Computed values

trigonal GaAl2SbAs2 in P3m1 by HSEsol => theoretical smallest direct gap 0.580 eV
PbSnSSe in R3m by GGA-PBE => theoretical smallest direct gap 0.149 eV
monoclinic As4P3Br3 in Cm by HSE06@PBE => theoretical smallest direct gap 0.904 eV
rhombohedral Li2TaNbO6(11-20) surface in R-3, 5.2 Å thick film by HSE06@PBE (remark: doubtful: the cells may differ in a second way, such as a distortion that only some of them made, so their differences needn't come from the stated change) => theoretical smallest direct gap 5.569 eV